Computed values

Formula & Space group & Theory & Result \\
\hline
trigonal CdMg5S6 & P3m1, No. 156 & PET-OMat-S (machine-learned potential) & shear modulus (Hill average) 19.14 GPa; Young's modulus (Hill average) 51.43 GPa; elastic constant C11 85.90 GPa; elastic constant C12 41.88 GPa; elastic constant C13 36.32 GPa; elastic constant C33 91.47 GPa \\
hexagonal TiPtGa & P6_3/mmc, No. 194 & MACE-MPA-0 (machine-learned potential) & shear modulus (Hill average) 52.25 GPa; Young's modulus (Hill average) 141.2 GPa; elastic constant C11 303.6 GPa; elastic constant C12 162.3 GPa; elastic constant C13 101.0 GPa; elastic constant C33 175.4 GPa \\
rhombohedral Ta6Zr6PdPt3 & R3, No. 146 & MACE-MPA-0 (machine-learned potential) & shear modulus (Hill average) 56.40 GPa; Young's modulus (Hill average) 152.8 GPa; elastic constant C11 249.7 GPa; elastic constant C12 135.1 GPa; elastic constant C13 146.0 GPa; elastic constant C33 225.1 GPa \\
monoclinic TaNb4TiC3 & Cm, No. 8 & SevenNet-0 (machine-learned potential) & shear modulus (Hill average) 65.43 GPa; Young's modulus (Hill average) 177.2 GPa; Poisson's ratio (Hill average) 0.354; longitudinal speed of sound in a polycrystal 5.901 km/s; transverse speed of sound in a polycrystal 2.804 km/s; elastic Debye temperature 388.6 K \\